{"formula": "gas-phase DEA channel Ru(C2H4)(CO)4 + e⁻ → Ru(C2H4)(CO)3⁻ + CO", "xc": "r2SCAN-D4//ωB97X-D3(BJ)", "remark": "not checked against measurements", "thermodynamic threshold energy at 0 K [eV]": -0.25}